1. MgNiGe3As4 (space group P-1): r2SCAN+rVV10 volume 21.0 Å³ per atom